DFT-r2SCAN gives LaMg2Pd2Sn2 (R-3m) a Re(ε) at 633 nm of 2.5 and an Im(ε) at 633 nm of 9.6.

DFT-r2SCAN predicts that SrCaLa2 (R3m) has a Re(ε) at 633 nm of -7.1 and an Im(ε) at 633 nm of 15.

DFT-r2SCAN predicts that niobium palladium boride (NbPdB) (Cmcm) has a Re(ε) at 633 nm of 7.1 and an Im(ε) at 633 nm of 27.

DFT-r2SCAN gives Sc₈Ge₃PTe₄ (R-3m) a Re(ε) at 633 nm of 4.9 and an Im(ε) at 633 nm of 15.

DFT-r2SCAN gives AgNiSe2 (P63/mmc) a Re(ε) at 633 nm of 9.6 and an Im(ε) at 633 nm of 10.

DFT-r2SCAN predicts that Sc10C3Bi4 (I4/mmm) has a Re(ε) at 633 nm of 4.5 and an Im(ε) at 633 nm of 8.1.

r2SCAN+rVV10 gives manganese selenide (MnSe₂) (Cmce) a Re(ε) at 633 nm of 5.0 and an Im(ε) at 633 nm of 14.

DFT-r2SCAN gives PdAuGa₄ intermetallic (P4/mmm) a Re(ε) at 633 nm of -10 and an Im(ε) at 633 nm of 13.

DFT-r2SCAN predicts that CaLaPt₂In₄ intermetallic (Amm2) has a Re(ε) at 633 nm of 0.99 and an Im(ε) at 633 nm of 20.

DFT-r2SCAN gives HfAgAuZn intermetallic (F-43m) a Re(ε) at 633 nm of -4.1 and an Im(ε) at 633 nm of 12.

DFT-r2SCAN predicts that Ru2VGe (Fm-3m) has a Re(ε) at 633 nm of 32 and an Im(ε) at 633 nm of 24.

DFT-r2SCAN gives Hf4Bi2SbAs (P-3m1) a Re(ε) at 633 nm of 2.6 and an Im(ε) at 633 nm of 16.

DFT-r2SCAN predicts that Ca₂In₃Ga₂ intermetallic (C2/m) has a Re(ε) at 633 nm of -14 and an Im(ε) at 633 nm of 27.

DFT-r2SCAN predicts that La₂AgAu intermetallic (Pmn2₁) has a Re(ε) at 633 nm of -8.1 and an Im(ε) at 633 nm of 13.

DFT-r2SCAN predicts that lanthanum ruthenium germanide (LaRuGe) (I4/mmm) has a Re(ε) at 633 nm of 10 and an Im(ε) at 633 nm of 22.

DFT-r2SCAN gives MoRh intermetallic (P4/mmm) a Re(ε) at 633 nm of -4.5 and an Im(ε) at 633 nm of 44.

DFT-r2SCAN gives AuTi₄SiN₂ (P-6m2) a Re(ε) at 633 nm of 0.33 and an Im(ε) at 633 nm of 18.

r2SCAN+rVV10 predicts that AuIn₆Bi₂ intermetallic (P2/m) has a Re(ε) at 633 nm of -15 and an Im(ε) at 633 nm of 32.

DFT-r2SCAN predicts that Hf₄NbPd₃ intermetallic (P4/mmm) has a Re(ε) at 633 nm of -9.8 and an Im(ε) at 633 nm of 11.

DFT-r2SCAN predicts that Ta₂Nb₃Au intermetallic (P4/mmm) has a Re(ε) at 633 nm of -5.5 and an Im(ε) at 633 nm of 19.

DFT-r2SCAN predicts that Nb₂Cu₃Zn intermetallic (P6₃/mmc) has a Re(ε) at 633 nm of -4.6 and an Im(ε) at 633 nm of 30.

DFT-r2SCAN predicts that YMgZr₂ intermetallic (P4mm) has a Re(ε) at 633 nm of -5.8 and an Im(ε) at 633 nm of 20.

r2SCAN+rVV10 predicts that La₂SbO (P4/nmm) has a Re(ε) at 633 nm of 7.6 and an Im(ε) at 633 nm of 3.2.

DFT-r2SCAN gives strontium magnesium indium germanide (Sr₂Mg₄InGe₃) (P-4m2) a Re(ε) at 633 nm of 10 and an Im(ε) at 633 nm of 12.